compound	space group	functional	magnetic moment per atom [μ_B/atom]
YICl$_2$	Cmcm	r2SCAN+rVV10	0.00